Simulation summary

crystal & space group & system & measured & method & remark & result \\
\hline
L11 CoPt & R-3m & - & CoPt (tetragonal, P4/mmm): saturation moment per atom = 1.18 μB & PBE & - & net magnetization 1.1 Bohr magnetons per atom \\
stannite Cu2CoSiS4 & - & under biaxial strain of +0.8% in the (001) plane & - & PBEsol & doubtful & mean in-plane normal stress in the tension-positive convention 0.892 GPa \\
HfZr3Au6In6 & I-42m & under biaxial strain of -0.8% in the (001) plane & - & r2SCAN & doubtful & strain energy 1.335 meV per atom \\
B2Al3P2As3 & Imm2 & - & - & revPBE+D3(BJ) & without LO-TO splitting & highest phonon wavenumber at q = 0 (without LO–TO splitting) 653 cm^-1 \\
MnZnTe2 & R3m & - & - & LAK & not the ground state & net magnetization 1.2 Bohr magnetons per atom \\
thortveitite (Sc2Si2O7) & C2/m & +2% biaxial strain in the (001) plane & - & LDA & - & hole effective mass (harmonic mean over directions) 1.978 m_e \\
MgSnN2 & R3m & - & - & PBEsol & - & lowest optical-branch frequency at the BZ center (negative for an imaginary mode) 118.9 cm^-1 \\
In3GaTeSe3 & Pm & -2.25% biaxial strain in (001), no Poisson relaxation & - & PBEsol+D3 & - & conduction-band effective mass 0.10 m_e \\
MgCr2P4O14 & P-1 & - & - & r2SCAN & - & net magnetization 0.3 Bohr magnetons per atom \\
HfZrS4 & - & sheet, +2.4% uniaxial strain along a shortest lattice vector & - & LDA & - & conduction-band effective mass 0.40 m_e \\
ZrSiCSn & P3m1 & - & - & AM05 & - & DOS near E_F (about ±0.2 eV) 0.548 states/eV per atom \\
Sc4Co4Ge7 & I4/mmm & - & - & PBE & - & unit cell dimension a 13.26 Å; c-axis length 5.238 Å \\
Ba2ZrSnO6 & Fm-3m & - & - & SevenNet-l3i5 (machine-learned potential) & - & average volume per atom 15 Å³ per atom \\
CuScO2 & P3m1 & on the lattice of CuGaO2 & - & PBE & - & mean magnitude of the group velocity on the Fermi surface 1.476 10⁵ m/s \\
B11 TiCu & - & at 2 gigapascals & TiCu (amorphous) at ambient pressure: density = 6.25 g/cm³; TiCu (TiCu type (B11), P4/nmm) at ambient pressure: a = 3.11 Å (Ti-rich side) & PBE & - & unit cell dimension a 3.107 Å; c-axis length 5.899 Å; crystal density 6.497 g cm⁻³; average nearest-neighbor distance 2.593 Å; shortest Cu–neighbor distance in the first coordination shell 2.555 Å; longest Cu–X distance (X = first-shell neighbor) 3.147 Å \\
In2AlGaAs4 & Pm & +1.5% uniaxial strain along [100] & - & PBE0@PBE & - & theoretical VBM–CBM gap 1.6 eV \\
Li2VBiO6 & R3 & - & - & PET-OMAD-S+D3(BJ) (machine-learned potential) & - & average volume per atom 10 Å³ per atom \\
Ca2CoVO6 & P4/mmm & - & - & PBE & doubtful & highest spin magnetic moment among all atomic sites 1.383 μB \\
PbBrI & F-43m & at 4 gigapascals & - & PBEsol & without LO-TO splitting & highest phonon wavenumber at q = 0 (without LO–TO splitting) 118 cm^-1 \\
AuCuMg2Si2 & F222 & in the AuCuZn2Si2 lattice & - & AM05 & - & theoretical VBM–CBM gap 0.0 eV \\
ordered HgS0.5Se0.5 & P3m1 & - & - & PBE+D3 & - & E_f -0.2 eV per atom \\
Nb3P & I-42m & at 10 gigapascals & - & PET-OMat-S (machine-learned potential) & - & average volume per atom 16 Å³ per atom \\
TaWRu3Co3 & P4mm & - & - & SCAN & - & DOS near E_F (about ±0.2 eV) 0.725 states/eV per atom \\
Co3Ag3Al2 & Fmmm & - & - & r2SCAN & - & DOS near E_F (about ±0.2 eV) 0.417 states/eV per atom; DOS spin polarization near E_F -21.15 %; highest spin magnetic moment among all atomic sites 1.654 μB \\